## Ge$_2$As$_2$Te$_5$ (space group #164), (0001) in-plane biaxial strain of +0.8%
DFT (LDA) results
calculated band-gap energy: 0.20 eV

## tetragonal SrC2 (space group I4/mmm), -1.5% uniaxial strain along [110]
DFT-PBE results
calculated band-gap energy: 1.65 eV

## ordered Al$_{0.5}$Ga$_{0.5}$N (space group #156)
DFT-HSE06 results
calculated band-gap energy: 4.01 eV

## ordered CdS$_{0.5}$Se$_{0.5}$ (space group #156), (0001)-plane biaxial strain: +2.25%, cell clamped out of plane
HSE06@PBE results
calculated band-gap energy: 1.55 eV

## Mg2YCP (space group P4mm)
DFT (LDA) results
calculated band-gap energy: 0.00 eV

## ZrV$_3$Si$_4$ (space group #6)
DFT-PBE results
calculated band-gap energy: 0.00 eV

## Mg2In3As3 (space group P4mm)
DFT-PBEsol results
calculated band-gap energy: 0.00 eV

## ordered TiGaSn$_{0.5}$Ge$_{0.5}$ (space group #99), (001)-plane biaxial strain: -3.6%, cell clamped out of plane
DFT-PBE results
calculated band-gap energy: 0.00 eV

## cubic perovskite barium titanium oxide
PBEsol0 results
calculated band-gap energy: 3.75 eV
lab value: band gap 3.41 eV (thermal gap from high-temperature equilibrium conductivity (above 600 C), conductivity minimum vs PO2)

## Lu$_2$Zr$_2$O$_7$ pyrochlore
PW91 results
calculated band-gap energy: 2.12 eV

## TiSiC$_2$ (space group #186)
DFT-PBEsol results
calculated band-gap energy: 0.97 eV

## Al2PAs (space group R3m), +1.2% biaxial strain in the (0001) plane
HSE06@PBE results
calculated band-gap energy: 2.12 eV

## Zn2SSe (space group P3m1)
GW (G0W0 from PBE) results
calculated band-gap energy: 2.46 eV

## Mg7Al (space group P-6m2)
DFT-PBEsol results
calculated band-gap energy: 0.00 eV

## Al4NPAs2 (space group Cm), +1.5% biaxial strain in the (001) plane
HSE06@PBE results
remark: doubtful: the gap is so narrow that the bands may be crossed or inverted
calculated band-gap energy: 0.06 eV

## ReSeO$_6$ (space group #191), P = 4.5 GPa
DFT (LDA) results
calculated band-gap energy: 0.00 eV